## VScSi₂ (space group Pmn2₁), neutral silicon vacancy (next to 4 Sc, 2 Si and 3 V), vs. pure elements, 32 atoms/cell
GGA-PBE results
formation energy E_f: 2.4 eV

## PdLi (112̄0) (space group P6̄m2), 9.6 Å thick layer
r²SCAN results
work function φ: 3.4 eV

## FeSe (space group P63/mmc), (11-20) surface, 5.6 Å film
r²SCAN results
remark: doubtful: it includes the strain energy of another functional's geometry
surface energy: 0.8 J m⁻²

## CuGaSSe (space group Cc), (010) surface, 7.7 Å film
HSE results
ionization potential: 6.0 eV

## thortveitite-type Mg2As2O7 (space group C2/m), P substituting for O (site 2 of 3), 14.3% P
r²SCAN results
cell spin magnetic moment: 1.005 Bohr magnetons
highest spin magnetic moment among all atomic sites: 0.349 Bohr magnetons

## SnSi₅ (space group P3̄m1), phosphorus replacing silicon (site 3 of 5), P doping level: 10%
DFT-LDA results
density of states within about 0.4 eV of the Fermi energy: 0.158 states/eV per atom

## BiSb₃Se₂Te₄ (space group Pm), 2D form, 1L
HSE06@PBE results
theoretical VBM–CBM gap: 1.1 eV

## WAlCN (112̄0) (space group P3m1), 7.8 Å thick layer
GGA-PBE results
mean NN distance: 1.928 Å
distance between the top and bottom atomic planes of the slab: 6.543 Å
minimum atomic pair distance r_min: 1.834 Å

## Ga₃Te₄ (space group Fd3̄m)
SCAN results
remark: doubtful: it includes the strain energy of another functional's geometry
formation energy from the elements: -0.1 eV per atom

## C49 titanium disilicide (001) (space group Cmcm), 8.9 Å thick layer
DFT-LDA results
remark: doubtful: it includes the strain energy of another functional's geometry
surface energy: 2.0 J m⁻²

## bcc tungsten (110), 8.9 Å thick layer
GGA-PBEsol results
surface energy: 3.6 J m⁻²
observed: W (Im-3m): mean surface energy 2.8 J/m² (crystal-vapor)

## FeMnTe₂ (101̄0) (space group P3̄m1), 10.6 Å thick layer
GGA-PBEsol results
theoretical VBM–CBM gap: 0.0 eV